Calculated properties

AgGaAl in I4mm by DFT (r2SCAN) => spectral reflectance R(λ) at 450 nm 84 %, spectral reflectance R(λ) at 550 nm 81 %, spectral reflectance R(λ) at 633 nm 80 %, spectral reflectance R(λ) at 650 nm 80 %
Ta2W3Mo in Cmmm by DFT (r2SCAN) => spectral reflectance R(λ) at 450 nm 53 %, spectral reflectance R(λ) at 550 nm 53 %, spectral reflectance R(λ) at 633 nm 59 %, spectral reflectance R(λ) at 650 nm 61 %
HfZr3N4 in R-3m by DFT (r2SCAN) => CIELAB lightness L* 97, a* coordinate in CIELAB color space -2, b* 7, C*_ab 7
ScMn6Sn6 in P6/mmm by DFT (r2SCAN) => main component V_zz of the EFG tensor at Sc -0.45 ×10²¹ V/m², (V_xx − V_yy)/V_zz at the Sc site 0.53, Sc NQCC (absolute value) 2.39 MHz, maximum scandium nuclear quadrupole resonance (NQR) frequency 0.496 MHz, main component V_zz of the EFG tensor at Mn -4.35 ×10²¹ V/m², (V_xx − V_yy)/V_zz at the Mn site 0.59
AgSc2Se4 in Fd-3m by r²SCAN+rVV10 => elastic stiffness constant C11 73.1 GPa, elastic stiffness constant C12 60.3 GPa, elastic stiffness constant C44 16.4 GPa
V3Ru4Si in R-3m by DFT (r2SCAN) => fractional change in magnetic moment per fractional change in volume 4.24, inverse volume compressibility 266 GPa
RbLiNpBr5 in C2/c by r²SCAN+rVV10 => effective hole mass parallel to b 7.4 m0, m_h* (∥ a) 14 m0
RbSbB2O6 in Cc by DFT (r2SCAN) => average Bader volume per Rb atom 23.6 Å³, average Bader volume per Sb atom 8.7 Å³, average Bader volume per B atom 1.7 Å³, average Bader volume per O atom 15.4 Å³
MnCo3P4 in Pm by DFT (r2SCAN) => shortest Mn–P bond length 2.18 Å, shortest Co–P bond length 2.20 Å
Hf(O2)(SO4) in Pnma by DFT (r2SCAN) => energy offset between the first and second valence bands 0.00 eV
Ca2OsO6 in P42/mnm by DFT (r2SCAN) => m_e* 1.80 m0
C17H17ClN2O2 in Pc by r²SCAN+rVV10 => hole eff. mass (2° from c) 17 m0